crystal	space group	case	method	remark	result	measured
Co5 Ga3	Cmmm	-	rMS-RPBEl	-	density of states within about 0.2 eV of the Fermi level 0.480 states/eV per atom; spin polarisation near the Fermi level -12.13 %; largest spin moment on one atom 2.044 μB	-
In1 Rh1 U1	P$\bar{6}$2m	(0001) plane strained biaxially by +1.5%, remaining dimensions unchanged	PBEsol+SOC	-	density of states within about 0.2 eV of the Fermi level 1.908 states/eV per atom; largest spin moment on one atom 1.506 μB; largest orbital moment on one atom, in size 2.087 μB	-
Rb	I4/mmm	-	DFT-PBEsol	-	density of states within about 0.2 eV of the Fermi level 0.890 states/eV per atom; mean Fermi velocity 7.334 10⁵ m/s; shear modulus (Hill average) 0.96 GPa; Young's modulus (Hill average) 2.61 GPa; energy relative to the bcc structure -0.22 meV/atom; Poisson's ratio (Hill average) 0.355	Rb (bcc, Im-3m): shear modulus = 0.91 GPa (298 K, annealed), Young's modulus = 2.35 GPa (298 K), Poisson's ratio = 0.3
In3 Se4	R$\bar{3}$m	-2.4% uniaxial strain parallel to [1$\bar{1}$00]	DFT (LDA)	-	density of states within about 0.2 eV of the Fermi level 0.164 states/eV per atom	-
Hf2 N4 V1 Zr1	Pmmm	under 9 GPa	DFT-HSE06	-	density of states within about 0.2 eV of the Fermi level 0.185 states/eV per atom; spin polarisation near the Fermi level -18.03 %; largest spin moment on one atom 2.041 μB	-
Co2 Ni1 Pd1	P4/nmm	in the unit cell of Co$_{2}$PtPd	DFT-r2SCAN	-	density of states within about 0.2 eV of the Fermi level 0.854 states/eV per atom; spin polarisation near the Fermi level -65.27 %; largest spin moment on one atom 2.195 μB; orbital moment of the most magnetic element 0.108 μB	-
ThCr2Si2-type BaRh$_{2}$As$_{2}$	I4/mmm	+1% uniaxial strain parallel to [001]	WC	-	density of states within about 0.2 eV of the Fermi level 0.660 states/eV per atom; energy relative to the unstrained cell 0.320 meV/atom; uniaxial stress, positive in tension 0.639 GPa	-
Ba1 F6 Nb1	Fm$\bar{3}$m	-	rSCAN	doubtful: the average over energy may be far from the value at the Fermi level itself, and can even change the other way	density of states within about 0.2 eV of the Fermi level 1.846 states/eV per atom	-
Ir3Ni2	I4/mmm	-	MS-B86bl	-	density of states within about 0.2 eV of the Fermi level 1.118 states/eV per atom	-
Mn3Ta5	P4/mmm	-	DFT-r2SCAN	-	density of states within about 0.2 eV of the Fermi level 0.311 states/eV per atom	-
As2 Mn1 Se2	P$\bar{3}$m1	-	rev-vdW-DF2+SOC	-	density of states within about 0.2 eV of the Fermi level 0.480 states/eV per atom; largest spin moment on one atom 2.240 μB; largest orbital moment on one atom, in size 0.021 μB	-
Ti8Ge	I4/mmm	-	v2-sregTM	-	density of states within about 0.2 eV of the Fermi level 1.202 states/eV per atom	-
Cr4 Hf2 Mo1 Ta1	Pmmm	-	LAK	-	density of states within about 0.2 eV of the Fermi level 1.040 states/eV per atom	-
Rh5Ni3	I-4m2	on the lattice of Co5Ni3	DFT-r2SCAN	-	density of states within about 0.2 eV of the Fermi level 1.575 states/eV per atom	-
Cu1 Ni3 V4	Fmm2	biaxially strained by +1.5% in the (001) plane	DFT-PBEsol	-	density of states within about 0.2 eV of the Fermi level 1.179 states/eV per atom; energy relative to the unstrained cell 5.817 meV/atom; mean in-plane stress, positive in tension 5.335 GPa	-
Nb3 S1 Se1	Cmcm	-	BEEF-vdW	doubtful	density of states within about 0.2 eV of the Fermi level 0.465 states/eV per atom	-
Ca2 Cr1 O4	I4/mmm	-	WC	-	density of states within about 0.2 eV of the Fermi level 0.350 states/eV per atom; spin polarisation near the Fermi level 89.87 %; largest spin moment on one atom 1.680 μB	-
Au5 W1	P$\bar{6}$2m	biaxially strained by +2.4% in the (0001) plane	DFT-PBEsol	-	density of states within about 0.2 eV of the Fermi level 0.542 states/eV per atom; mean in-plane stress, positive in tension 6.401 GPa	-
Mo1 O4 Tl1	Cmmm	-	MS2	-	density of states within about 0.2 eV of the Fermi level 0.058 states/eV per atom; spin polarisation near the Fermi level 90.03 %; largest spin moment on one atom 0.878 μB	-
NiAs-type IrSn	-	under 6 GPa	DFT-HSE06	-	density of states within about 0.2 eV of the Fermi level 0.273 states/eV per atom; mean Fermi velocity 10.63 10⁵ m/s	-
Zr3AlN	Cmcm	+3% uniaxial strain along [010], other dimensions held	DFT (LDA)	-	density of states within about 0.2 eV of the Fermi level 0.660 states/eV per atom; energy relative to the unstrained cell 9.753 meV/atom; uniaxial stress, positive in tension 5.862 GPa	-
Ag4 In3	I4/mmm	under 10 GPa	DFT (LDA)	doubtful	density of states within about 0.2 eV of the Fermi level 0.252 states/eV per atom	-
Be1 Sn2 Te4 Zn1	C2/m	-	DFT-r2SCAN	-	density of states within about 0.2 eV of the Fermi level 0.255 states/eV per atom	-
Cr2 Hf1 N2 Ti1	Pm	shear strain of +2.25% between the [100] and [010] directions	DFT-r2SCAN	-	density of states within about 0.2 eV of the Fermi level 0.322 states/eV per atom; spin polarisation near the Fermi level -28.95 %; largest spin moment on one atom 1.601 μB	-
Ba2Mo2CO5	P4/mmm	-	DFT-HSE06	-	density of states within about 0.2 eV of the Fermi level 0.199 states/eV per atom; shear modulus (Hill average) 116.6 GPa; Young's modulus (Hill average) 289.9 GPa; elastic constant C11 376.9 GPa; elastic constant C12 122.7 GPa; elastic constant C13 99.97 GPa	-
Ir1 La1 Pd1 Sb2	P4/nmm	-	DFT-PBEsol	-	density of states within about 0.2 eV of the Fermi level 0.411 states/eV per atom	-
Hf2 S5 Ta1 Te1	P3m1	-	DFT-r2SCAN	-	density of states within about 0.2 eV of the Fermi level 0.344 states/eV per atom	-
As4 Fe2 Mo1 W1	Pm	-	DFT (LDA)	-	density of states within about 0.2 eV of the Fermi level 0.709 states/eV per atom; spin polarisation near the Fermi level -49.70 %; largest spin moment on one atom 2.033 μB	-
Ni4 Ti3	I4/mmm	-	DFT-HSE06	-	density of states within about 0.2 eV of the Fermi level 0.627 states/eV per atom	-
Ni2 Ta1 Zn1	P4/mmm	-	mBEEF	-	density of states within about 0.2 eV of the Fermi level 0.577 states/eV per atom; mean Fermi velocity 4.377 10⁵ m/s	-
Cu2 Pb1 Te3	Imm2	in the unit cell of Cu$_{2}$SnTe$_{3}$	DFT-HSE06	-	density of states within about 0.2 eV of the Fermi level 0.102 states/eV per atom	-
Co1 Cu1 Fe3 Pd1	P3m1	-	DFT-PBEsol	-	density of states within about 0.2 eV of the Fermi level 0.735 states/eV per atom; spin polarisation near the Fermi level -61.13 %; largest spin moment on one atom 2.616 μB; magnetocrystalline anisotropy (positive for an easy axis) -0.028 meV/atom; magnetocrystalline anisotropy per volume (positive for an easy axis) -0.378 MJ/m³; orbital moment of the most magnetic element 0.053 μB	-